DFT results

transition-state theory on r2SCAN+rVV10 (no better than guessing on published processes) gives the initial uptake of (1-ethyl-1,4-cyclohexadiene)(ethylbenzene)ruthenium after the inhibitor acetic acid (100 Pa; a full layer wherever it stays) on bare Ru(0001) surface relative to amorphous SiO₂ with 4.1 OH nm⁻² (precursor at 10 Pa) (remark: this method missed its lab check on sticking probabilities; first steps on ideal surfaces, not a film's selectivity; one patch of a glass that a learned potential made; the reference surface relaxed to a lower form; the slab has a lower form; this approach missed its lab check on selectivity; uptake on Ru(0001) is rough; uptake on SiO2 is rough) a log10 of the uptake rate on Ru(0001) over that on SiO2 (150 °C) of -10.7 and a log10 of the uptake rate on Ru(0001) over that on SiO2 (250 °C) of -9.3.